Calculated properties

crystal & symmetry & system & theory & remark & result \\
\hline
Si₂N₂O & - & recoiling O atom, sinoite structure, axes c < b < a, bonded to 2 Si, 200-atom cell at 0 K, kicked along [-0.15 1 0.99], 64° from pointing at a bonded neighbour, on a line that passes 0.7 Å from the O atom 3.3 Å ahead, one trajectory after a recoil of 15.7 eV & r²SCAN molecular dynamics & - & kinetic energy of the primary knock-on atom at 2.45 fs 15.19 eV; kinetic energy of the primary knock-on atom at 4.09 fs 14.48 eV; kinetic energy of the primary knock-on atom at 5.74 fs 13.66 eV; kinetic energy of the primary knock-on atom at 8.3 fs 12.02 eV; kinetic energy of the primary knock-on atom at 12.88 fs 7.56 eV; kinetic energy of the primary knock-on atom at 18.48 fs 3.44 eV \\
amorphous Ga-Zn oxide (Ga:Zn = 1:5) & - & Zn atom (bonded to 3 O; to 4 O without the defect; 1.77 Å from the defect) at an O vacancy (charge 0; the missing O was bonded to 4 Zn; nearest metals Zn at 1.3 Å, Zn at 1.7 Å, Zn at 1.8 Å, Zn at 2.9 Å and Zn at 3.5 Å) & LAK on r²SCAN geometries & such values missed their lab check; a learned potential made the glass & zinc-67 quadrupolar coupling C_Q -9.9 MHz \\
hydroxylated monoclinic HfO₂(1̄11) surface (2.3 terminal OH/nm², 2.3 bridging OH/nm²) & - & Cl atom (bonded to In) of intact adsorbed InCl3, coverage 0.76 per nm² & r²SCAN+rVV10 & - & Cl–In bond length 2.35 Å; z coordinate relative to the highest non-hydrogen atom of the slab without adsorbate 2.7 Å \\
gaseous TaF5(PH3) & - & name: pentafluoro(phosphine)tantalum & G0W0@ωB97X-D3(BJ)//ωB97X-D3(BJ) & not checked against measurements & electron binding energy of occupied level 1, numbered downward from the highest with degenerate levels taken together 12.2 eV; electron binding energy of occupied level 2, numbered downward from the highest with degenerate levels taken together 14.2 eV; electron binding energy of occupied level 3, numbered downward from the highest with degenerate levels taken together 14.8 eV; electron binding energy of occupied level 4, numbered downward from the highest with degenerate levels taken together 15.4 eV; electron binding energy of occupied level 5, numbered downward from the highest with degenerate levels taken together 15.7 eV; electron binding energy of occupied level 6, numbered downward from the highest with degenerate levels taken together 15.7 eV \\
aqueous reaction HOCl + H16OSi10 (SMILES O[SiH]1[SiH]2[SiH2][SiH]3[SiH2][SiH]([SiH2]2)[SiH2][SiH]1[SiH2]3) → HCl + H16O2Si10 (SMILES O[SiH]1O[SiH]2[SiH2][SiH]3[SiH2][SiH]([SiH2]2)[SiH2][SiH]1[SiH2]3) & - & undissociated molecules at 1 mol/L in pure water, no explicit solvent & ωB97M-V/C-PCM//B3LYP-D4 & checked against only a few measurements & ΔG_rxn at 25 °C -419.4 kJ/mol \\
the reaction MoO(C6H6)* → Mo(C6H6)* + O* on Mo(110) precovered with 10.7 O per nm² & - & 1.12 nm² cell & harmonic transition-state theory on optB88-vdW//rev-vdW-DF2 & the same calculation in rev-vdW-DF2 missed its lab check on clean surfaces' barriers; the layer rearranges into a higher form than its reference, and a lower one may exist; the layer has a lower arrangement that the search missed; the barrier may be far too high, as the path may not begin at the reactant's lowest pose; may be too fast, as any rise to the separated fragments isn't counted & base-10 logarithm of the forward reaction rate constant in s⁻¹ at 300 °C -1.3 \\
3C-SiC & - & Pt substitutional on Si, 3C polytype, charge -1, spin 3/2, about Td symmetry, nucleus: C with 3 Si at 1.85 Å and 1 Pt at 2.07 Å, 2.07 Å from the atom with the most spin, mean of 4 alike & PBEsol on HSE06 geometries & - & ¹³C Fermi contact term a 2.76 MHz; axial component b of the carbon-13 hyperfine tensor (A∥ = a + 2b) 5.26 MHz; ∫(ρ↑ − ρ↓) dV over the atom's Voronoi cell 0.221 electrons \\
HCOOH* + O* → HCOO* + OH* over Ru(101̄5) at an O precoverage of 8.9 per nm² & - & 1.35 nm² cell & rev-vdW-DF2 & not checked against measurements; the layer rearranges into a higher form than its reference, and a lower one may exist; the search may have missed a lower arrangement of the layer & reaction energy for separately adsorbed reactants and products -0.85 eV \\
protonolysis reaction BBr₃(g) + CH₃SH(g) → BBr₂SCH₃(g) + HBr(g) & - & - & CCSD(T)//ωB97X-D3(BJ) & the same calculation in ωB97M-V missed its lab check on activation energies; its basis overbinds saddles with such heavy atoms, so the barrier is probably too low & enthalpic barrier at 298 K from infinitely separated reactants along the singlet reaction path 47.1 kJ/mol \\
clean InN(0001)-2×2 with In adatoms & - & reaction Al(CH3)3(g) → Al(CH3)2* + CH3* (dissociative adsorption; Al(CH3)2 goes to the In rest atom and CH3 to the In adatom) at an adatom and the nearest rest atom (bare In and bare In), 1.30 nm² cell & RPBE//r²SCAN+rVV10 & not checked against measurements; its electronic state is in doubt & adsorption energy before reaction (negative if bound) -0.07 eV; E(product) − E(separated reactants) 0.33 eV \\
HfSiO₄ & I4₁/amd, No. 141 & P–vacancy complex (P_Si–V_Si), charge 0, spin 1/2, about C1 symmetry, nucleus: P with 4 O at 1.54 to 1.55 Å, part of the defect, 4.4 Å from the atom with the most spin & HSE06 hybrid DFT & the isotropic part lacks core polarization & isotropic ³¹P hyperfine coupling constant -0.25 MHz; dipolar ³¹P hyperfine coupling T (A∥ = A_iso + 2T) 0.43 MHz \\
α-cristobalite SiO2(101) with 4.9 single silanols per nm² & - & N atom (in a molecule with no bond to the surface; bonded to H, N and C; accepting an H bond from O, donating an H bond to O) of intact adsorbed MeNHNH2, coverage 0.61 per nm² & r²SCAN ΔSCF on r²SCAN+rVV10 geometries & not checked against measurements & core-level N 1s binding-energy shift (relative to N bonded to H, N and C in gaseous MeNHNH2) 0.58 eV; initial-state part of the N 1s shift (relative to N bonded to H, N and C in gaseous MeNHNH2) 1.64 eV; final-state (screening) part of the N 1s shift (relative to N bonded to H, N and C in gaseous MeNHNH2) -1.06 eV \\
hydroxylated hexagonal La2O3(0001), with 10.0 OH per nm² & - & reaction O-Zr(NMe2)3* + H2O → O-Zr(NMe2)2(OH)* + HNMe2 (co-reactant's ligand exchange; following O-H* + Zr(NMe2)4 → O-Zr(NMe2)3* + HNMe2; the grafted Zr is bonded to one O and two OH of the surface), 1.20 nm² cell & r²SCAN+rVV10 & this method missed its lab check on barriers; a higher saddle may lie on the way; the saddle covers only a later part of the step; the saddle covers only part of the step & barrier for the back reaction of the adsorbed products 0.01 eV \\
OsSi & Pm3̄m, No. 221 & free-standing 0.56 nm diameter [111] nanowire, 10 atoms per repeat, as Os5Si5 & PBEsol on rescaled r²SCAN geometries & partly reconstructed from the ideal cut; its moments gain little, and may vanish with more k-points & DOS at E_F 1.25 states/(eV atom) \\
splitting of surface-bound H₂O₂ into 2 surface-bound OH fragments on the (111) face of rhodium already carrying 9.9 CO per square nanometer & - & 1.01 nm² cell & harmonic transition-state theory on optB88-vdW//rev-vdW-DF2 & the same calculation in rev-vdW-DF2 missed its lab check on clean surfaces' barriers & base-10 logarithm of the forward reaction rate constant in s⁻¹ at 200 °C 10.9; base-10 logarithm of the forward reaction rate constant in s⁻¹ at 300 °C 11.2; base-10 logarithm of the forward reaction rate constant in s⁻¹ at 400 °C 11.3; log₁₀(k_−1/s⁻¹), reverse step, per site with θ = 1 for each reacting adsorbate, T = 300 °C -8.5 \\
GaP (F-43m) with Mg on 3.12% of the Ga sites (7.7×10²⁰ cm⁻³) & - & periodic array of neutral dopants, at the undoped r2SCAN lattice, no spin-orbit coupling & HSE06 on r²SCAN geometries & this method missed its lab check & calculated ΔE_g on doping (host-like band edges) -0.033 eV \\
bare β-Si3N4(0001) & - & reaction ZrCl4 → ZrCl3* + Cl* (dissociative adsorption), 1.50 nm² cell & r²SCAN+rVV10 & - & calculated initial band gap E_g of the thin slab with its surface states 2.87 eV \\
m-ZrO₂ & - & Rh substitutional on Zr, charge 0, spin 1/2, about C1 symmetry, nucleus: Rh with 6 O at 1.90 to 2.21 Å, part of the defect and with the most spin & DD-PBE0 on HSE06 geometries & transition-metal guests' couplings missed their lab check; the orbital term is left out, and may be large & isotropic ¹⁰³Rh hyperfine coupling a 41.6 MHz; anisotropic ¹⁰³Rh hyperfine constant b (A∥ = a + 2b) 23.4 MHz \\
ordered Ga₀.₂₅Al₀.₇₅P & P4̄3m, No. 215 & Be substitutional on Al, an ordered alloy & HSE06 + a hydrogenic model with r²SCAN's band mass & not checked against measurements & (0/1-) defect level above the top of the valence band 0.12 eV; (0/1-) defect level below the bottom of the conduction band 2.19 eV \\
reaction Ti(N(CH3)2)4* + H* → Ti(N(CH3)2)3* + HN(CH3)2* on Si-terminated C54-TiSi2(111) precovered with 13.2 H per nm² & - & 1.82 nm² cell & rev-vdW-DF2 & the layer has a lower arrangement that the search missed; the surface itself rearranges; the layer rearranges into a lower form than its reference; the search may have missed a lower arrangement of the layer; may include a further rebuilding of the surface & titanium-nitrogen distance in the activated complex (bond being broken) 3.82 Å; nitrogen-hydrogen distance in the activated complex (bond being formed) 1.49 Å; magnitude of the imaginary vibrational wavenumber at the saddle point, slab kept rigid 1123 cm⁻¹; transition-state net Bader charge of the adsorbate 0.06 e; zero-point energy contribution to the forward activation barrier -0.07 eV \\
Ge & Fd3̄m, No. 227 & ordered alloy with B on 1 of 16 Ge sites, neutral Ge15B cell of symmetry F-43m, in shear on (111) along [11-2], other stresses relaxed & DFT (PBEsol) & - & true stress in shear at 1.4% strain 0.50 GPa; true stress in shear at 3.5% strain 1.28 GPa; true stress in shear at 7% strain 2.41 GPa; true stress in shear at 10.5% strain 3.46 GPa; true stress in shear at 14% strain 4.37 GPa; true stress in shear at 17.5% strain 5.00 GPa \\
α-AlF₃(112̄0) & - & reaction Al* + 3 F* + 3 Ga(NMe2)3(g) → Al vacancy + Al(NMe2)3(g) + 3 GaF(NMe2)2(g) at a top Al atom (originally bonded to 5 F), 1.39 nm² cell & rev-vdW-DF2//r²SCAN+rVV10 & r2SCAN+rVV10 missed its lab check on which materials etch & ΔE_overall per atom removed 4.47 eV \\
MgO & Fm3̄m, No. 225 & B–vacancy complex (B_Mg–V_O), charge 0, spin 1/2, about Cs symmetry, nucleus: O with 6 Mg at 2.05 to 2.12 Å, 4.18 Å from the atom with the most spin, mean of 2 alike & HSE06 hybrid DFT & - & isotropic ¹⁷O HFCC -22.1 MHz; A_dip(¹⁷O) (A∥ = A_iso + 2A_dip) -2.22 MHz; C_Q(¹⁷O) -0.14 MHz; η_EFG 0.31; ∫(ρ↑ − ρ↓) dV over the atom's Voronoi cell 0.017 electrons; local s-channel spin population (PAW-sphere projection) 0.002 electrons \\
O₂ adsorbed on zinc-blende ZnS(110), with one H₂S for each top Zn, a third of them split into SH and H & - & coverage 0.82 per nm², intact & r²SCAN+rVV10 & at best metastable, as a reacted form is lower in r2SCAN+rVV10 & closest nonbonded contact between adsorbate O and surface S 3.27 Å; maximum change in O–O bond length upon adsorption 0.002 Å \\
H loss from adsorbed CH₃CH₂OH to give CH₃CH₂O* and H* on Ir(111) after preadsorption of 1.9 C5H5 per nm² & - & 1.61 nm² cell & optB88-vdW//rev-vdW-DF2 & the same calculation in rev-vdW-DF2 missed its lab check on clean surfaces' barriers; the layer has a lower arrangement that the search missed; any barrier to entering the layer is left out & E_TS relative to the gas-phase reactant -0.08 eV \\
cubic Sc₂O₃ & Ia3̄, No. 206 & Mg substitutional on Sc, on the Sc site with 6 O neighbours at a mean 2.12 Å, net spin 2 μB at charge +1 and 1 μB at charge 0 & r2SCAN meta-GGA & the same atoms are lower as another defect; one charge would lose its carrier to a band; from an extrapolated curve; such values missed their lab check & relaxation energy in charge state +1, from the equilibrium geometry of charge state 0 0.42 eV; Huang–Rhys factor on the q = +1 potential energy surface, starting from the q = 0 structure 8.5 \\
regular Si atom (as a self-trapping site) near the interface of SiO2 on Si(001) (model 3) & - & 3.4 Å into the amorphous SiO2 from interface 2, at a site bonded to 4 O, Fermi level at the VBM of Si & HISS & one site in one model; not checked against measurements & formation energy from the neutral site as built, charge 0 0.00 eV \\
ZrO₂ (polar orthorhombic, No. 29) doped with Al on 6.25% of cation sites and Cl on 3.12% of anion sites & - & stress-free, one quasi-random Zr30Al2O62Cl2 cell, single domain, axis 1 the long one and 3 along the polarization as counted from fluorite & DFT-LDA & not checked against measurements & stiffness matrix element C44 82 GPa; stiffness matrix element C55 71 GPa; stiffness matrix element C66 109 GPa \\
rock-salt PbSe & - & W interstitial defect & r²SCAN+rVV10 with HSE06 band edges & a lower state may be missing; spin-orbit coupling matters here, and is left out; less sure for a partly filled d or f shell; this method missed its lab check & (4+/3+) defect level above the top of the valence band 0.55 eV; (4+/3+) defect level below the bottom of the conduction band 0.17 eV \\
perovskite BaTiO₃ supercell of 8 formula units with 2 Ba replaced by Na and 1 O removed & - & lowest arrangement found, stress-free, space group Pm, pseudocubic axes a ≤ b ≤ c, single domain at 0 K and fixed strain & DFT (PBEsol) & the same calculation in r2SCAN+rVV10 missed its lab check; the cell is polar, so this may be a frozen ferroelectric's response & large-signal permittivity along a over ±1 MV/cm 159; a-axis polarisation induced by a field of 1 MV/cm 13.99 μC cm⁻²; energy storage density (ESD) for a field of 1 MV/cm parallel to a 5.09 J/cm³ \\
wurtzite AlN & - & P substitutional on N, charge +4, atom: Al with 4 N at 1.83 to 2.01 Å, 2 Al at 2.55 to 2.56 Å and 1 P at 2.57 Å, 2.6 Å from the defect & PBEsol ΔSCF on r²SCAN geometries & such values missed their lab check, which had only other elements; metastable, as the same atoms form a lower defect; an unsure alignment & E_B(Al 2p) − E_B(Al 2p, perfect crystal) 2.05 eV \\
barium and niobium co-doped HfO₂, antipolar orthorhombic phase (Pbca), at 3.12% and 6.25% of cation sites, respectively & - & stress-free, one quasi-random Hf29Nb2BaO64 cell & DFT-LDA & not checked against measurements & relative energy (polar Pca2_1 phase = 0) -19.8 meV per formula unit \\